a free-standing (100) film of 6 cation layers cut from polar orthorhombic (Pca21) Hf0.5Zr0.5O2, polar axis c, Hf and Zr in alternate planes, with 1 HCl taken up on each face per 26 Å² cell
functional: HSE06 on r2SCAN+rVV10 geometries
remark: this method missed its lab check; sensitive to the arrangement of H; the k-mesh can miss a band edge
ionization energy from the bulk VBM at the positive polar surface: 9.09 eV
ionization energy from the bulk VBM at the negative polar surface: 9.32 eV

a free-standing (010) film of 5 cation layers cut from non-polar orthorhombic (Pbcn) ZrO2, indexed on a 5.0 × 5.6 × 5.2 Å cell, bare
functional: one-shot HSE06 on r2SCAN+rVV10 orbitals and geometries
remark: not checked against measurements; the Pbcn crystal isn't quite a minimum; it may have no barrier to the lower form; only metastable; the k-mesh can miss a band edge
IE (higher-E$_{vac}$ face): 5.35 eV
ionization energy of the surface with the lower vacuum level: 5.32 eV
depth of the conduction band minimum below the higher of the two surface vacuum levels: 1.24 eV
electron affinity of the surface with the lower vacuum level: 1.21 eV
calculated electronic band gap (counting any surface states): 4.1 eV

substrate-free HfO$_{2}$ film 6 cation layers thick, cut parallel to the (112) plane of the tetragonal P42/nmc crystal, indexed with a = 3.6 Å, b = 3.6 Å, c = 5.2 Å, no adsorbates, symmetry imposed
functional: HSE06 on r2SCAN+rVV10 geometries
remark: not checked against measurements; keeps its phase only while its symmetry is held; the k-mesh can miss a band edge
IP (average of both sides): 6.18 eV
electron affinity averaged over both surfaces: 1.31 eV
calculated electronic band gap (counting any surface states): 4.9 eV